When Ni substituting for Mn in V3Mn2Fe (P4/mmm) (1 in 8) is calculated with r²SCAN (remark: doubtful: the average over energy may be far from the value at the Fermi level itself, and can even change the other way), the density of states within about 0.4 eV of the Fermi level is 0.605 states/eV per atom.
When the point defect Ba_La (15-fold site) in SnZn5La2 (P21/m, monoclinic) (substitution level 1/8) is calculated with PBEsol, the density of states within about 0.4 eV of the Fermi level is 0.502 states/eV per atom.
We ran rVV10 on CdI2-type titanium ditelluride and found that its density of states within about 0.4 eV of the Fermi level is 0.567 states/eV per atom.
When Mg3VRh4 (P4/mmm) is calculated with PBEsol, the density of states within about 0.4 eV of the Fermi level is 0.723 states/eV per atom, the spin polarisation near the Fermi level is 10.38 % and the largest spin moment on one atom is 0.273 μB.
When the neutral point defect Ta_Mo (site 2 of 2) in ordered Ta0.5Nb0.5MoS4 (Pmm2, orthorhombic) (cell size N_atoms = 24) is calculated with HSE06+D3(BJ), the density of states within about 0.4 eV of the Fermi level is 0.384 states/eV per atom.
When ordered Hf0.5Zr0.5Pd2In (P-6m2, hexagonal) is calculated with PBEsol, the density of states within about 0.4 eV of the Fermi level is 0.591 states/eV per atom.
When the (100) beta-Cu4Ti surface (t_film = 8.9 Å) is calculated with vdW-DF3-opt1, the density of states within about 0.4 eV of the Fermi level is 0.595 states/eV per atom.
We ran r2SCAN+SOC on the point defect Cl_S (site 1 of 2) in Y8CP3S4 (R-3m, rhombohedral) (substitution level 1/8) and found that its density of states within about 0.4 eV of the Fermi level is 0.293 states/eV per atom.
When the point defect Pt_Ni in NiCoRu (I4mm, tetragonal) (substitution level 1/9) is calculated with HSE06 (remark: doubtful: the result may owe much to the strain of another method's geometry), the density of states within about 0.4 eV of the Fermi level is 0.394 states/eV per atom, the spin polarisation near the Fermi level is -5.71 %, the net spin moment of the cell is 38.96 μB and the largest spin moment on one atom is 2.228 μB.
We ran rMS-RPBEl on the neutral point defect O_i in delafossite AgYbO2 (cell size N_atoms = 28) and found that its density of states within about 0.4 eV of the Fermi level is 0.191 states/eV per atom.
When a neutral Nb vacancy in NbWMo6 (P4/mmm) (32-atom cell) is calculated with HSE06, the density of states within about 0.4 eV of the Fermi level is 0.476 states/eV per atom.
We ran PBEsol on Ta substituting for Fe in bcc Fe (Im-3m) (3.12% Ta) and found that its density of states within about 0.4 eV of the Fermi level is 0.891 states/eV per atom, its spin polarisation near the Fermi level is 30.45 %, its net spin moment of the cell is 65.04 μB and its largest spin moment on one atom is 2.281 μB.
When Ga5RhZr3 (P31m, trigonal) is calculated with PBEsol, the density of states within about 0.4 eV of the Fermi level is 0.413 states/eV per atom.
When a neutral As-on-Al antisite (next to 6 As) in Al2PAs (R-3m) (32-atom cell) is calculated with PBEsol, the density of states within about 0.4 eV of the Fermi level is 0.311 states/eV per atom.
When Al5Mo (P6322, hexagonal) is calculated with LDA, the density of states within about 0.4 eV of the Fermi level is 0.198 states/eV per atom.
When PtNi3S4 (Fmmm, orthorhombic) is calculated with TASK, the density of states within about 0.4 eV of the Fermi level is 0.349 states/eV per atom.
We ran rVV10 on the point defect Bi_Si in Ir3Si (I4/mcm, tetragonal) (25% Bi doping) (remark: doubtful: the average over energy may be far from the value at the Fermi level itself, and can even change the other way) and found that its density of states within about 0.4 eV of the Fermi level is 0.589 states/eV per atom.
When Ta5Ru3 (P4/mmm) is calculated with PBEsol, the density of states within about 0.4 eV of the Fermi level is 0.979 states/eV per atom.
When Mo substituting for Nb in Ta4NbCN4 (P3m1) (1 in 4) is calculated with HSE06, the density of states within about 0.4 eV of the Fermi level is 0.214 states/eV per atom.
When the point defect Ta_Sc in ZnCoZrSc (F-43m, cubic) (substitution level 1/8) is calculated with HSE06, the density of states within about 0.4 eV of the Fermi level is 0.459 states/eV per atom, the spin polarisation near the Fermi level is 23.70 %, the net spin moment of the cell is 6.253 μB and the largest spin moment on one atom is 1.911 μB.
When CoSnPb (P4/mbm) is calculated with r2SCAN+rVV10, the density of states within about 0.4 eV of the Fermi level is 0.665 states/eV per atom.
When the point defect Cu_Co in Ni2Co (I4/mmm, tetragonal) (substitution level 1/9) is calculated with PBEsol, the density of states within about 0.4 eV of the Fermi level is 1.202 states/eV per atom, the spin polarisation near the Fermi level is -64.26 %, the net spin moment of the cell is 23.79 μB and the largest spin moment on one atom is 1.677 μB.
When Pb3In3Cu4Ti6 (Amm2, orthorhombic) is calculated with HSE06, the density of states within about 0.4 eV of the Fermi level is 0.396 states/eV per atom.
We ran PBEsol on the point defect K_Ba (site 2 of 2) in Ba6NO3F2 (C2/m, monoclinic) (substitution level 1/18) and found that its density of states within about 0.4 eV of the Fermi level is 0.158 states/eV per atom.